Computed values

Q: What does SCAN+rVV10 give for In4GaAs3N2 (C2/m) (remark: doubtful: it includes the strain energy of another functional's geometry)?
A: The E_mix (ref. In₄GaN₅ and In₄GaAs₅, both I4/m) is 199.5 meV per atom.

Q: What does r2SCAN meta-GGA give for N substituting for O (2-fold site) in IrCu2O5 (C2/c) (1 in 30)?
A: The density of states N(E) averaged over approximately EF ± 0.4 eV is 0.616 states/eV per atom.